First-principles data

Formula	Case	Method	Remark	Charge state stable throughout the band gap of InP [e]
interstitial H near the HfO2/InP(001) interface, the InP being In-terminated	0.5 Å into the amorphous HfO2 from interface 2, the lower cation-terminated (001) face of InP against HfO2, bonded to 1 H at charge +1, bonded to 1 Hf + 1 In at charge -1	HISS	one site in one model; shallow levels aren't counted; the defect moves or rebonds away from this site	1